DFT-LDA run on GeBiSbTe4 [R3m], sheet, 1 layer finished: cleavage energy = 0.4 J/m^2